DFT results

We ran PBEsol on InHf3Zr2N4 (space group Cm, No. 8) and found that its heat of formation is -1.01 eV atom⁻¹.
We ran PBEsol on Au3Al3SeS5 (space group Cm, No. 8) and found that its heat of formation is -0.70 eV atom⁻¹.
We ran BEEF-vdW on ordered SrSe0.8Te0.2 (space group I4/m, No. 87) (remark: doubtful: it includes the strain energy of another functional's geometry) and found that its heat of formation is -2.05 eV atom⁻¹.
We ran r²SCAN+rVV10 on Cu2ZnO3 (space group Pmmn, No. 59) and found that its heat of formation is -0.99 eV atom⁻¹.
When TiTa2Nb2 (space group C2/m, No. 12) is calculated with SG4 (remark: doubtful: it includes the strain energy of another functional's geometry), the heat of formation is 0.02 eV atom⁻¹.
We ran PBEsol on Cu2HgGeSe3Te (space group Amm2, No. 38) and found that its heat of formation is -0.19 eV atom⁻¹.
When Nb2Ir9Rh (space group P4/mmm, No. 123) is calculated with r²SCAN+rVV10, the heat of formation is -0.40 eV atom⁻¹.
We ran SevenNet-l3i5 (machine-learned potential) on ordered Mg0.4Cd0.6S (space group R-3m, No. 166) and found that its heat of formation is -0.85 eV atom⁻¹.
We ran r²SCAN+SOC on Tl5BiTe4 (space group C2/m, No. 12) (remark: doubtful: it includes the strain energy of another functional's geometry) and found that its heat of formation is -0.25 eV atom⁻¹.
We ran PBEsol on LiSr4Nb3O12 (space group Im-3m, No. 229) and found that its heat of formation is -2.91 eV atom⁻¹.
We ran r2SCAN on BaSrSi (space group Pnma, No. 62) and found that its heat of formation is -0.48 eV atom⁻¹.
When ordered Zn2Si2Bi3Sb0.5P0.5 (space group P1, No. 1) is calculated with LDA (remark: doubtful: it includes the strain energy of another functional's geometry), the heat of formation is 0.26 eV atom⁻¹.
When Be4Sn4P4BiSb3 (space group P1, No. 1) is calculated with AM05 (remark: doubtful: it includes the strain energy of another functional's geometry), the heat of formation is -0.03 eV atom⁻¹.
When Fe2Sb3 (space group R-3c, No. 167) is calculated with HSE06 (remark: doubtful: it includes the strain energy of another functional's geometry), the heat of formation is 0.33 eV atom⁻¹.
We ran HSE06 on Fr3Y2LuS6 (space group C2/m) and found that its heat of formation is -1.98 eV atom⁻¹.
We ran MACE-MPA-0 (machine-learned potential) on YSc5Ga2O2 (space group Amm2) and found that its heat of formation is -1.53 eV atom⁻¹.